Compound	Symmetry	Functional	States at the Fermi level [per eV per atom]
Fe3Al	Immm	r2SCAN meta-GGA	0.43
ordered Ba1.5Sr3.5Ga2	C2/m, #12	r2SCAN meta-GGA	0.70
Hf2CoZn	P4/mmm	r2SCAN meta-GGA	0.81
Al5 Ir1 Pd4	P4/mmm, #123	r2SCAN meta-GGA	0.27
Y2Fe2Ni15	R-3m	r2SCAN meta-GGA	0.91
Ca3Ga2Si2	Immm	r2SCAN meta-GGA	0.24
Cu1 Rh6 Zn1	C2/m, #12	r2SCAN meta-GGA	0.79
AuIn	Cmcm	r2SCAN meta-GGA	0.28
Co2 Fe5	I4/mmm, #139	r2SCAN meta-GGA	0.35
Ca2Au2Sn3	C2/m	r2SCAN meta-GGA	0.47
Au1 Te2 Zr6	P-62m, #189	r2SCAN meta-GGA	0.49
Au1 Ba4 Se3	Pmmm, #47	r2SCAN+rVV10	0.52
Ga2 N1 V4	I4_1/amd, #141	r2SCAN meta-GGA	0.45
Al1 Cr1 Ni6	P4/mmm, #123	r2SCAN meta-GGA	0.89
Nb5V5Si6	Pm	r2SCAN meta-GGA	0.60
Cu5Au2	C2/m	r2SCAN meta-GGA	0.28